According to r²SCAN+SOC, the (010) facet of Sr₃Mg₂Au₃Sn (space group Amm2) (film thickness 20.2 Å) has a work function Φ of 2.79 eV.
According to LDA, a substitutional indium impurity at the chromium site (In_Cr) in V₂CrS₆ (space group P-1) (1-in-4 replacement) has a D(E) averaged from about 0.4 eV below to about 0.4 eV above EF of 0.533 states/eV per atom, a spin polarisation near the Fermi level of 4.39 %, a total spin magnetic moment of the cell of 6.097 Bohr magnetons and a maximum local spin moment of 2.334 Bohr magnetons.
According to HSE06, a substitutional indium impurity at the gallium site (In_Ga) in W₂Rh₉Ga (space group P4/mmm) (1-in-4 replacement) (remark: doubtful: it includes the strain energy of another functional's geometry) has a substitution energy of 0.62 eV.
At the LDA level, a nanosheet of PbSnSe₂ (space group R3m) (4 ML) (remark: doubtful) shows a work function Φ of 5.59 eV.
According to r²SCAN+rVV10+SOC, a neutral vacant iridium site (Va_Ir) in Mg₃IrCu₂ (space group P-3m1) (48-atom host supercell, chemical potentials taken from the elemental phases) (remark: doubtful: it includes the strain energy of another functional's geometry) has a ΔEf of 0.84 eV.
At the PBEsol+DMFT level, the (001) facet of CoPt₂ (space group Cmcm) (film thickness 3.8 Å) shows a calculated band gap Eg of 0.00 eV.
According to DD-PBE0, Ba₂SiS₄ (space group Ama2) has a calculated max. energy gap near EF of 4.658 eV and a calculated energy separation between the highest filled and lowest empty states of 4.658 eV.
At the HSE06 level, Sn substituting for Ta in Ba3CoTa2O9 (space group P-3m1) (1 in 4) (remark: doubtful) shows a calculated max. energy gap near EF of 1.716 eV.
At the PET-OMAD-S (machine-learned potential) level, Ta₃Mo₂Rh (space group Cmmm) (remark: without LO-TO splitting) shows a top zone-centre optical mode of 239 cm-1.
According to LDA, a substitutional rhenium impurity at the vanadium site (Re_V) in A15 V₃Au (space group Pm-3n) (1-in-24 replacement) (remark: doubtful: it includes the strain energy of another functional's geometry) has a substitution energy of 0.43 eV.
According to MS-B86bl, the (0001) facet of NiCu₂ (space group P-3m1) (film thickness 6.1 Å) has a calculated band gap Eg of 0.00 eV.
At the HSE06 level, a neutral vacant gold site (Va_Au) (next to 3 P) in Sr₂Au₂PAs (space group P-6m2) (cell size N_atoms = 24) shows a calculated energy separation between the highest filled and lowest empty states of 0.000 eV.
According to HSE06, Cs₃GaF₆ (space group R-3) (remark: doubtful) has a hole effective mass mh* harmonically averaged over directions of 3.823 mₑ.
According to r2SCAN, Sn3SiO8 (space group Immm) has an a of 6.140 Å, a lattice parameter b of 6.541 Å and a c-axis length of 6.555 Å.
According to mTASK, neutral hydrogen in an interstitial position (Hᵢ) in Sc₄In₃N₇ (space group Imm2) (cell size N_atoms = 28) has a calculated max. energy gap near EF of 1.991 eV and a calculated energy separation between the highest filled and lowest empty states of 0.000 eV.
According to HSE06, Cs₂KMoCl₆ (space group Fm-3m) has a V/N of 32.5 Å³/atom.